Simulation summary

* 2×1-reconstructed Ge(001), otherwise H-terminated, reaction PHC(CH3)3* → PH2* + CH2C(CH3)2(g) (β-hydride elimination; the group's β H atom goes to the P atom that bore the alkyl) at the two atoms of one dimer (Ge-PHC(CH3)3 and Ge-H), 2.56 nm² cell: r2SCAN+rVV10 H–P distance for the bond formed in the reaction, in the product 1.42 Å